bare Ru(0001), C atom (bonded to 3 H and Al, and to Ru of the surface; one of 2 alike) of intact adsorbed AlMe2(OiPr), coverage 0.99 per nm² | PBEsol ΔSCF on r2SCAN+rVV10 geometries (remark: its lab check passed, but had no case like this; at best metastable, as a reacted form is lower) | binding energy E$_b$ of the carbon 1s level with respect to the Fermi energy after calibration to one experimental line: 283.52 eV
hydroxylated m-HfO$_2$($\bar{1}$11) with terminal and bridging OH coverages of 2.3 and 2.3 nm⁻², N atom (bonded to H and 2 Si, and to Hf of the surface; donating an H bond to O) of intact adsorbed SiMe3(NHSiMe3), coverage 0.76 per nm² | HSE06 ΔSCF on r2SCAN+rVV10 geometries (remark: its lab check passed, but had no case like this) | N 1s XPS peak position on a binding-energy scale zeroed at the adsorbate-free surface's vacuum level and calibrated with one measured line: 403.26 eV
bare m-ZrO$_2$($\bar{1}$11) surface, Cl atom (in Cl2Hf; bonded to Hf, and to Zr of the surface) of the adsorbed product of the step HfCl3* → HfCl2* + Cl* (earlier: HfCl4 dissociates at its bond to Cl), coverage 0.75 per nm² | HSE06 ΔSCF on r2SCAN+rVV10 geometries (remark: its lab check passed, but had no case like this; the product may have lower forms) | Cl 2p3/2 XPS peak position on a binding-energy scale zeroed at the adsorbate-free surface's vacuum level and calibrated with one measured line: 204.04 eV
amorphous hydrogenated silicon carbonitride (a-SiCN:H) containing 21 at.% hydrogen (Si$_{46}$N$_{32}$C$_{26}$H$_{28}$ model), reaction Si-C + H2O → Si-OH + H-C of one molecule with one Si-C bond, at one 1.92 Å bond picked as typical, with the attacked Si bonded to 1 H, 1 N and 2 C, and the leaving C to 4 Si at angles of 97°, 111° and 119° to the bond | rev-vdW-DF2 on r2SCAN+rVV10 geometries (remark: the same calculation in r2SCAN+rVV10 missed its lab check on reaction energies; the glass is a bond-switching model; this glass's gap and easiest reactions may be those of defects) | product-state energy with the free molecule plus empty glass as the zero of energy (negative = more stable): -0.48 eV
orthorhombic Pca2_1 Hf$_{0.5}$Zr$_{0.5}$O$_2$ with Al and Sc on 3.12% and 3.12% of the cation sites and compensating V_O on 1.56% of the O sites, stress-free, one quasi-random Hf15Zr15AlScO63 cell | hybrid DFT (HSE06) (remark: not checked against measurements) | calculated band gap (counting any defect levels): 5.38 eV
the aqueous cleavage of the B-O bond of B(OH)2-OPO(OH)2 (a cluster model of borophosphosilicate glass) by water, 3 further explicit waters, in pure water, associative path | ωB97M-V/SMD//B3LYP-D4 (remark: this method missed its lab check; in ωB97M-V/SMD it lies below a neighboring minimum, so is no barrier from that side) | Gibbs energy ΔG of transition state 2 (transfer of hydrogen) relative to the infinitely separated reactants at 25 °C: 1.4 kJ mol⁻¹
reaction CH$_2$C(CH)O* + O* → CH$_2$C(C)O* + OH* on the Rh(111) surface | harmonic transition-state theory on rev-vdW-DF2 (remark: this method missed its lab check on barriers) | log10 of the forward rate constant in site⁻¹ s⁻¹ at 200 °C and unit coverages: 0.5 | log10 of the forward rate constant in site⁻¹ s⁻¹ at 300 °C and unit coverages: 2.7 | log10 of the forward rate constant in site⁻¹ s⁻¹ at 400 °C and unit coverages: 4.3 | log10 of the reverse reaction rate per site in s⁻¹ at unit coverages and 300 °C: 4.1
bare RuAl(110), C atom (bonded to H and 2 C) of intact adsorbed aniline, coverage 1.00 per nm² | PBEsol ΔSCF on r2SCAN+rVV10 geometries (remark: its lab check passed, but had no case like this) | binding energy E$_b$ of the carbon 1s level with respect to the Fermi energy after calibration to one experimental line: 284.41 eV